Computed values

At the rev-vdW-DF2//r2SCAN+rVV10 level, the reaction [C2H3O2]* + Ru(dmbd)(CO)3 → [C2H3O2]Ru(dmbd)(CO)2* + CO (Ru(dmbd)(CO)3 = tricarbonyl(2,3-dimethylbutadiene)ruthenium) at a full inhibitor layer of acetic acid (bound by AcOH → C2H3O2* + ½ H2; 7.6 per nm²) on Ru (0001), bare (1.57 nm² of surface per supercell) (remark: not checked against measurements; an unconfirmed saddle) shows an ETS − E(separated reactants) of 2.04 eV and a surface reaction barrier starting from the adsorbed state of 2.40 eV. At the ωB97M-V//r2SCAN+rVV10 level, the reaction WF6 → WF5* + F* at a full inhibitor layer of (dimethylamino)trimethylsilane (bound by SiMe3(NMe2) + H* → SiC3H9* + C2H7N; 2.8 per nm²), less one molecule per cell, on a-SiO₂ (4.1 OH/nm²) (1.45 nm² of surface per supercell) (remark: not checked against measurements; an unconfirmed saddle; one patch of a glass that a learned potential made; the slab has a lower form) shows an ETS − E(separated reactants) of 0.23 eV, a surface reaction barrier starting from the adsorbed state of 0.62 eV and a change in transition-state energy due to the inhibitor (inhibited − uninhibited, most favorable site on each) of -0.10 eV. According to rev-vdW-DF2//r2SCAN+rVV10, the reaction O-H* + Hf(NMe2)4 → O-Hf(NMe2)3* + HNMe2 (Hf(NMe2)4 = tetrakis(dimethylamido)hafnium) at a full inhibitor layer of butanal (bound by butanal + H* → C4H9O*; 3.0 per nm²) on hydroxylated monoclinic ZrO₂(1̄11) facet bearing 4.5 bridging OH groups per square nanometer (1.33 nm² of surface per supercell) (remark: not checked against measurements; an unconfirmed saddle) has an ETS − E(separated reactants) of 0.62 eV, a surface reaction barrier starting from the adsorbed state of 1.28 eV and a change in transition-state energy due to the inhibitor (inhibited − uninhibited, most favorable site on each) of 2.50 eV. According to rev-vdW-DF2//r2SCAN+rVV10, the reaction O-H* + Hf(OtBu)4 → O-Hf(OtBu)3* + tBuOH (Hf(OtBu)4 = tetrakis(tert-butoxo)hafnium) at a full inhibitor layer of bis(dimethylamino)dimethylsilane (bound by SiMe2(NMe2)2 + H* → SiC4H12N* + C2H7N; 1.7 per nm²), less one molecule per cell, on a-HfO₂ (6.7 OH/nm²) (1.19 nm² of surface per supercell) (remark: not checked against measurements; one patch of a glass that a learned potential made) has an ETS − E(separated reactants) of -0.58 eV, a change in transition-state energy due to the inhibitor (inhibited − uninhibited, most favorable site on each) of 0.92 eV, a reaction energy from the separated reactants to the adsorbed products of -0.89 eV and a reaction energy from the separated reactants to the separated products of -0.70 eV.